First-principles data

HISS gives Mn7Pd9 (space group I4/mmm) a net magnetization of 0.29 Bohr magnetons per atom.
vdW-DF-cx predicts that YFe3Ni2 (space group P6/mmm, No. 191) has a net magnetization of 1.20 Bohr magnetons per atom.
rVV10 gives Ta2Mn3Al (space group Cmmm, No. 65) a net magnetization of 0.31 Bohr magnetons per atom.
PBEsol+SOC gives MnPtNi2 (space group P4/mmm, No. 123) (remark: doubtful) a net magnetization of 1.15 Bohr magnetons per atom.
HSE06 hybrid DFT predicts that NdScAs (space group I4/mmm, No. 139) has a net magnetization of 1.62 Bohr magnetons per atom.
r2SCAN meta-GGA predicts that CeFe3B2 (space group P6/mmm, No. 191) (remark: doubtful: it relaxed to a cell whose proportions differ from the given one's by over 8%) has a net magnetization of 0.57 Bohr magnetons per atom.
HSE06 hybrid DFT gives FeS6F2 (space group P-1, No. 2) (spins ferromagnetic) a net magnetization of 0.44 Bohr magnetons per atom.
HSEsol gives Ca2Ti2As2OCl2 (space group I4/mmm) (+1.5% biaxial strain in the (001) plane) a net magnetization of 0.21 Bohr magnetons per atom.